compound	space group	case	method	remark	result
triclinic IrP3O9	P-1	mobile holes (h⁺)	r2SCAN + SOC	The holes are so heavy that they may hop rather than move in bands, which the calculation assumes	(PF/τ)_max (300 K) 5.8 ×10¹⁰ W/(m K² s); (PF/τ)_max (600 K) 4.7 ×10¹⁰ W/(m K² s); (PF/τ)_max (900 K) 3.7 ×10¹⁰ W/(m K² s)
SiP2O7	P63/m	holes	HSE06 + SOC	-	(PF/τ)_max (300 K) 25 ×10¹⁰ W/(m K² s); (PF/τ)_max (600 K) 39 ×10¹⁰ W/(m K² s); (PF/τ)_max (900 K) 41 ×10¹⁰ W/(m K² s)
orthorhombic YSi3N5	P212121	mobile holes (h⁺)	r2SCAN + SOC	-	(PF/τ)_max (300 K) 11 ×10¹⁰ W/(m K² s); (PF/τ)_max (600 K) 14 ×10¹⁰ W/(m K² s); (PF/τ)_max (900 K) 14 ×10¹⁰ W/(m K² s)
half-Heusler VCoSn	-	electrons in the conduction band	HSE06 + SOC	-	(PF/τ)_max (300 K) 14 ×10¹⁰ W/(m K² s); (PF/τ)_max (600 K) 38 ×10¹⁰ W/(m K² s); (PF/τ)_max (900 K) 59 ×10¹⁰ W/(m K² s)
monoclinic SbAsTe3	C2/m	mobile holes (h⁺)	r2SCAN + SOC	The undoped crystal's own electrons and holes change the coefficient by 10 μV/K or more up to 10¹⁸ per cm³ at 300 K, up to 10¹⁹ at 600 K and up to 10²⁰ at 900 K, and the second set's often at heavier doping and lower temperature too. Those values, of which some even have their sign reversed, hang on the gap, and on giving electrons and holes the same relaxation time. r2SCAN usually makes a gap too narrow. HSE06 gives these bands a gap of 0.35 eV	(PF/τ)_max (900 K) 63 ×10¹⁰ W/(m K² s)
tetragonal NiPd3S4	P42/m	mobile holes (h⁺)	HSE06 + SOC	-	maximum power factor per unit relaxation time (PF/τ) for Seebeck magnitudes ≥ 100 μV/K at room temperature 6.8 ×10¹⁰ W/(m K² s)
moissanite-6H (silicon carbide)	-	mobile holes (h⁺)	HSE06 + SOC	-	(PF/τ)_max (600 K) 32 ×10¹⁰ W/(m K² s); (PF/τ)_max (900 K) 56 ×10¹⁰ W/(m K² s)
WMo3Se4S4	P3m1	holes	r2SCAN + SOC	The undoped crystal's own electrons and holes change the coefficient by 10 μV/K or more up to 10¹⁸ per cm³ at 600 K and up to 10¹⁹ at 900 K, and the second set's often at heavier doping and lower temperature too. Those values hang on the gap, and on giving electrons and holes the same relaxation time. r2SCAN usually makes a gap too narrow. HSE06 gives these bands a gap of 0.90 eV	(PF/τ)_max (300 K) 5.5 ×10¹⁰ W/(m K² s); (PF/τ)_max (600 K) 15 ×10¹⁰ W/(m K² s); (PF/τ)_max (900 K) 30 ×10¹⁰ W/(m K² s)
monoclinic La3RuI3	P21/m	electrons in the conduction band	r2SCAN + SOC	The undoped crystal's own electrons and holes change the coefficient by 10 μV/K or more up to 10²⁰ per cm³ at 300 K, up to 10²¹ at 600 K and up to 10²¹ at 900 K, and the second set's often at heavier doping and lower temperature too. Those values, of which some even have their sign reversed, hang on the overlap, and on giving electrons and holes the same relaxation time. r2SCAN can close a real gap	(PF/τ)_max (900 K) 2.5 ×10¹⁰ W/(m K² s)
β-Li3TaO4	C2/c	holes	HSE06 + SOC	-	(PF/τ)_max (300 K) 15 ×10¹⁰ W/(m K² s); (PF/τ)_max (600 K) 23 ×10¹⁰ W/(m K² s); (PF/τ)_max (900 K) 25 ×10¹⁰ W/(m K² s)
tetragonal Bi3O2S3	I4/mmm	electrons in the conduction band	HSE06 + SOC	-	(PF/τ)_max (300 K) 9.0 ×10¹⁰ W/(m K² s); (PF/τ)_max (600 K) 18 ×10¹⁰ W/(m K² s); (PF/τ)_max (900 K) 25 ×10¹⁰ W/(m K² s)
monoclinic CuAuTeSe3	P21/m	mobile holes (h⁺)	HSE06 + SOC	-	maximum power factor per unit relaxation time (PF/τ) for Seebeck magnitudes ≥ 100 μV/K at room temperature 4.4 ×10¹⁰ W/(m K² s)
hexagonal Zn2InGaO5	P63/mmc	electrons in the conduction band	HSE06 + SOC	-	(PF/τ)_max (600 K) 5.8 ×10¹⁰ W/(m K² s); (PF/τ)_max (900 K) 10 ×10¹⁰ W/(m K² s)
triclinic Bi7Ta3O18	P1	electrons in the conduction band	r2SCAN + SOC	-	(PF/τ)_max (600 K) 6.3 ×10¹⁰ W/(m K² s); (PF/τ)_max (900 K) 6.6 ×10¹⁰ W/(m K² s)
Pb3Ti2O7	I4/mmm	electrons	HSE06 + SOC	-	(PF/τ)_max (300 K) 11 ×10¹⁰ W/(m K² s); (PF/τ)_max (600 K) 29 ×10¹⁰ W/(m K² s); (PF/τ)_max (900 K) 58 ×10¹⁰ W/(m K² s)
inverse perovskite Yb3PbO	-	mobile holes (h⁺)	HSE06 + SOC	-	(PF/τ)_max (300 K) 17 ×10¹⁰ W/(m K² s); (PF/τ)_max (600 K) 21 ×10¹⁰ W/(m K² s); (PF/τ)_max (900 K) 21 ×10¹⁰ W/(m K² s)
hexagonal Sr2CuZn2P3	P63/mmc	electrons in the conduction band	HSE06 + SOC	-	(PF/τ)_max (300 K) 17 ×10¹⁰ W/(m K² s); (PF/τ)_max (600 K) 51 ×10¹⁰ W/(m K² s); (PF/τ)_max (900 K) 86 ×10¹⁰ W/(m K² s)
Zn3Ta2O8	C2/c	holes	r2SCAN + SOC	The holes are so heavy that they may hop rather than move in bands, which the calculation assumes	(PF/τ)_max (600 K) 20 ×10¹⁰ W/(m K² s); (PF/τ)_max (900 K) 21 ×10¹⁰ W/(m K² s)
trigonal strontium dodecahydro-closo-dodecaborate	P31c	mobile holes (h⁺)	r2SCAN + SOC	The holes are so heavy that they may hop rather than move in bands, which the calculation assumes	(PF/τ)_max (300 K) 17 ×10¹⁰ W/(m K² s); (PF/τ)_max (600 K) 16 ×10¹⁰ W/(m K² s); (PF/τ)_max (900 K) 15 ×10¹⁰ W/(m K² s)
orthorhombic ordered MgTe0.75S0.25	Pmn21	electrons in the conduction band	r2SCAN + SOC	-	(PF/τ)_max (300 K) 6.1 ×10¹⁰ W/(m K² s); (PF/τ)_max (600 K) 20 ×10¹⁰ W/(m K² s); (PF/τ)_max (900 K) 37 ×10¹⁰ W/(m K² s)
monoclinic rhenium dioxide trifluoride	P21/c	mobile holes (h⁺)	r2SCAN + SOC	The holes are so heavy that they may hop rather than move in bands, which the calculation assumes	(PF/τ)_max (300 K) 3.9 ×10¹⁰ W/(m K² s); (PF/τ)_max (600 K) 4.3 ×10¹⁰ W/(m K² s); (PF/τ)_max (900 K) 3.8 ×10¹⁰ W/(m K² s)
TaSe3	P21/m	holes	HSE06 + SOC	-	(PF/τ)_max (900 K) 13 ×10¹⁰ W/(m K² s)
triclinic Sr3Al4O9	P-1	mobile holes (h⁺)	HSE06 + SOC	The holes are so heavy that they may hop rather than move in bands, which the calculation assumes	(PF/τ)_max (300 K) 6.4 ×10¹⁰ W/(m K² s); (PF/τ)_max (600 K) 8.3 ×10¹⁰ W/(m K² s); (PF/τ)_max (900 K) 8.6 ×10¹⁰ W/(m K² s)
orthorhombic Ba5As2O2	Ima2	mobile holes (h⁺)	r2SCAN + SOC	-	(PF/τ)_max (900 K) 19 ×10¹⁰ W/(m K² s)
tetragonal Ba6Hf5S16	I4/mmm	electrons in the conduction band	r2SCAN + SOC	The undoped crystal's own electrons and holes change the coefficient by 10 μV/K or more up to 10¹⁸ per cm³ at 900 K, and the second set's often at heavier doping and lower temperature too. Those values hang on the gap, and on giving electrons and holes the same relaxation time. r2SCAN usually makes a gap too narrow. HSE06 gives these bands a gap of 1.32 eV	(PF/τ)_max (300 K) 4.1 ×10¹⁰ W/(m K² s); (PF/τ)_max (600 K) 13 ×10¹⁰ W/(m K² s); (PF/τ)_max (900 K) 25 ×10¹⁰ W/(m K² s)
Y2Mo3O12	Pba2	holes	r2SCAN + SOC	The holes are so heavy that they may hop rather than move in bands, which the calculation assumes	(PF/τ)_max (300 K) 1.9 ×10¹⁰ W/(m K² s)
orthorhombic Bi5Nb3O15	Pnc2	electrons in the conduction band	r2SCAN + SOC	-	(PF/τ)_max (300 K) 5.2 ×10¹⁰ W/(m K² s); (PF/τ)_max (600 K) 10 ×10¹⁰ W/(m K² s); (PF/τ)_max (900 K) 15 ×10¹⁰ W/(m K² s)
Sr2BN2Cl	Pnma	holes	r2SCAN + SOC	-	(PF/τ)_max (600 K) 17 ×10¹⁰ W/(m K² s); (PF/τ)_max (900 K) 18 ×10¹⁰ W/(m K² s)
tetragonal Sr5Bi2OS	P4/mmm	electrons in the conduction band	HSE06 + SOC	-	(PF/τ)_max (300 K) 5.8 ×10¹⁰ W/(m K² s); (PF/τ)_max (600 K) 19 ×10¹⁰ W/(m K² s); (PF/τ)_max (900 K) 36 ×10¹⁰ W/(m K² s)
alpha-BaCaAlF7	-	electrons in the conduction band	HSE06 + SOC	-	(PF/τ)_max (300 K) 3.0 ×10¹⁰ W/(m K² s); (PF/τ)_max (600 K) 8.1 ×10¹⁰ W/(m K² s); (PF/τ)_max (900 K) 14 ×10¹⁰ W/(m K² s)
rhombohedral antimony selenide	-	mobile holes (h⁺)	r2SCAN + SOC	The undoped crystal's own electrons and holes change the coefficient by 10 μV/K or more up to 10¹⁸ per cm³ at 300 K, up to 10¹⁹ at 600 K and up to 10²⁰ at 900 K, and the second set's often at heavier doping and lower temperature too. Those values hang on the gap, and on giving electrons and holes the same relaxation time. r2SCAN usually makes a gap too narrow. HSE06 gives these bands a gap of 0.19 eV	maximum power factor per unit relaxation time (PF/τ) for Seebeck magnitudes ≥ 100 μV/K at room temperature 23 ×10¹⁰ W/(m K² s)
beta-indium monoselenide	-	electrons in the conduction band	r2SCAN + SOC	-	maximum power factor per unit relaxation time (PF/τ) for Seebeck magnitudes ≥ 100 μV/K at 600 K 3.8 ×10¹⁰ W/(m K² s); maximum power factor per unit relaxation time (PF/τ) for Seebeck magnitudes ≥ 100 μV/K at 900 K 8.2 ×10¹⁰ W/(m K² s)